Computed values

crystal, space group, case, method, remark, result
AuGa2, Fm-3m, -, RPBE + Boltzmann transport with electron-phonon scattering, the same calculation in r2SCAN missed its lab check, "phonon-limited resistivity at 295 K 11.8 μΩ cm; electron mean free path at 295 K, as ρλ over the phonon-limited resistivity 8.90 nm"
L12 Mg₃In, -, -, r2SCAN + Boltzmann transport, this method missed its lab check, phonon-limited resistivity at 295 K 6.12 μΩ cm; phonon-limited resistivity at 373 K 7.84 μΩ cm; phonon-limited resistivity at 673 K 14.4 μΩ cm
HgIn, R3̄m, -, PBEsol + Boltzmann transport with electron-phonon scattering, the same calculation in r2SCAN missed its lab check, "phonon-limited resistivity at 295 K (along a) 15.7 μΩ cm; phonon-limited resistivity at 295 K (along c) 13.5 μΩ cm; phonon-limited resistivity at 295 K (from the conductivity's mean over directions) 14.9 μΩ cm; electron mean free path at 295 K, as ρλ over the phonon-limited resistivity 5.50 nm"
NiAs-type CuSn, P63/mmc, -, r2SCAN + Boltzmann transport, this method missed its lab check, phonon-limited resistivity at 295 K (along a) 5.36 μΩ cm; phonon-limited resistivity at 295 K (along c) 7.13 μΩ cm; phonon-limited resistivity at 295 K (averaged over directions) 5.84 μΩ cm
Pd3In, Pm-3m, -, r2SCAN+SOC + Boltzmann transport, the same calculation in r2SCAN missed its lab check, phonon-limited resistivity at 295 K 10.7 μΩ cm; phonon-limited resistivity at 373 K 13.7 μΩ cm; phonon-limited resistivity at 673 K 24.5 μΩ cm
CaNi₂Si₂, I4/mmm, -, r2SCAN + Boltzmann transport, this method missed its lab check, phonon-limited resistivity at 295 K (along a) 13.5 μΩ cm; phonon-limited resistivity at 295 K (along c) 12.0 μΩ cm; phonon-limited resistivity at 295 K (averaged over directions) 13.0 μΩ cm
LiPd, P6̄m2, -, PBEsol + Boltzmann transport, the same calculation in r2SCAN missed its lab check, phonon-limited resistivity at 295 K (along a) 2.71 μΩ cm; phonon-limited resistivity at 295 K (along c) 9.39 μΩ cm; phonon-limited resistivity at 295 K (averaged over directions) 3.56 μΩ cm
LaNiC₂, Amm2, c > b > a, RPBE + Boltzmann transport with electron-phonon scattering, the same calculation in r2SCAN missed its lab check, "phonon-limited resistivity at 295 K (along a) 73.6 μΩ cm; phonon-limited resistivity at 295 K (along b) 99.3 μΩ cm; phonon-limited resistivity at 295 K (along c) 123 μΩ cm; phonon-limited resistivity at 295 K (from the conductivity's mean over directions) 94.4 μΩ cm; electron mean free path at 295 K, as ρλ over the phonon-limited resistivity 1.84 nm"
CaF2-type PtGa₂, -, -, r2SCAN + Boltzmann transport with electron-phonon scattering, this method missed its lab check, "phonon-limited resistivity at 295 K 10.7 μΩ cm; electron mean free path at 295 K, as ρλ over the phonon-limited resistivity 7.59 nm"
NbRh₃, Pm3̄m, -, r2SCAN + Boltzmann transport with electron-phonon scattering, this method missed its lab check, "phonon-limited resistivity at 295 K 8.46 μΩ cm; electron mean free path at 295 K, as ρλ over the phonon-limited resistivity 11.2 nm"
sudburyite (PdSb), -, -, PBEsol + Boltzmann transport with electron-phonon scattering, the same calculation in r2SCAN missed its lab check, "phonon-limited resistivity at 295 K (along a) 13.6 μΩ cm; phonon-limited resistivity at 295 K (along c) 15.6 μΩ cm; phonon-limited resistivity at 295 K (from the conductivity's mean over directions) 14.2 μΩ cm; electron mean free path at 295 K, as ρλ over the phonon-limited resistivity 7.09 nm"
beta-LiAl, Fd3̄m, -, PBEsol + Boltzmann transport with electron-phonon scattering, the same calculation in r2SCAN missed its lab check, "phonon-limited resistivity at 295 K 33.8 μΩ cm; electron mean free path at 295 K, as ρλ over the phonon-limited resistivity 9.08 nm"
ScAuSi, P6̄m2, -, r2SCAN + Boltzmann transport with electron-phonon scattering, this method missed its lab check, "phonon-limited resistivity at 295 K (along a) 42.9 μΩ cm; phonon-limited resistivity at 295 K (along c) 123 μΩ cm; phonon-limited resistivity at 295 K (from the conductivity's mean over directions) 54.8 μΩ cm; electron mean free path at 295 K, as ρλ over the phonon-limited resistivity 20.0 nm"
BaPt, P6₃/mmc, -, PBEsol + Boltzmann transport with electron-phonon scattering, the same calculation in r2SCAN missed its lab check, "phonon-limited resistivity at 295 K (along a) 26.8 μΩ cm; phonon-limited resistivity at 295 K (along c) 29.8 μΩ cm; phonon-limited resistivity at 295 K (from the conductivity's mean over directions) 27.7 μΩ cm; electron mean free path at 295 K, as ρλ over the phonon-limited resistivity 18.2 nm"
B1 TaC, -, -, RPBE + Boltzmann transport, the same calculation in r2SCAN missed its lab check; the phonons aren't converged; the mean free path is too short for Boltzmann transport to be reliable, phonon-limited resistivity at 295 K 18.4 μΩ cm; phonon-limited resistivity at 373 K 23.9 μΩ cm; phonon-limited resistivity at 673 K 44.0 μΩ cm
C16 CuAl₂, -, -, PBEsol + Boltzmann transport, the same calculation in r2SCAN missed its lab check, phonon-limited resistivity at 295 K (along a) 5.07 μΩ cm; phonon-limited resistivity at 295 K (along c) 4.88 μΩ cm; phonon-limited resistivity at 295 K (averaged over directions) 5.01 μΩ cm